At the r²SCAN+rVV10 level, triclinic C16H12BrN3S (No. 2) shows a mean Bader effective charge Q_B of H of 0.03 e. At the r2SCAN meta-GGA level, tetragonal Yb2Ra3O5Te (No. 123) shows a mean Bader effective charge Q_B of Ra of 1.52 e, a mean Bader effective charge Q_B of Yb of 2.04 e, a mean Bader effective charge Q_B of O of -1.45 e and a mean Bader effective charge Q_B of Te of -1.40 e. According to r²SCAN+rVV10, PuSnBr5 (P-1) has a mean Bader effective charge Q_B of Pu of 1.92 e, a mean Bader effective charge Q_B of Sn of 1.18 e and a mean Bader effective charge Q_B of Br of -0.62 e. At the r2SCAN meta-GGA level, Ba7Al3N2 (P2/m) shows a mean Bader effective charge Q_B of Ba of 1.13 e, a mean Bader effective charge Q_B of Al of -1.41 e and a mean Bader effective charge Q_B of N of -1.85 e.